Calculated properties

Calculations on an O atom (neighbours Ga at 1.84 Å (which has 4 O), Ga at 1.88 Å (4 O), In at 2.24 Å (6 O); 3.07 Å from the defect) at an O vacancy holding one H (charge -1; as H on metal; the missing O was bonded to 1 In and 2 Zn; nearest metals Zn at 1.9 Å, In at 2.4 Å, Zn at 2.8 Å, Ga at 3.2 Å and Ga at 3.4 Å) in low-density amorphous structure of InGaZnO4 at 5.24 grams per cubic centimetre with HSE06 on r²SCAN geometries (remark: such values missed their lab check; a learned potential made the glass; metals trap two of the electrons, and in HSE06 such forms are almost never as stable as charge +1) yield a quadrupole coupling C_Q of ¹⁷O of 4.57 MHz and a field-gradient asymmetry η of 0.89.